DFT results

MACE-MPA-0 (machine-learned potential) predicts that TiOsSb (space group No. 157) (remark: without LO-TO splitting) has a highest optical phonon frequency at Γ of 241 cm⁻¹.